Simulation summary

pristine Pt(111), surface Pt atom (bonded to 9 Pt, and to N of the adsorbate; 0.1 Å above the adsorbate-free surface's top heavy atom; one of 2 alike) beside reacted SiH(NMe2)3 (split into C6H18N3Si (on Pt) and H (on Pt)), coverage 0.94 per nm² by r2SCAN+rVV10 (remark: other products may be lower) => lower end of the Pt–Pt bond-length range 2.73 Å, longest Pt–Pt bond length 2.96 Å, surface–adsorbate Pt–N bond length 2.19 Å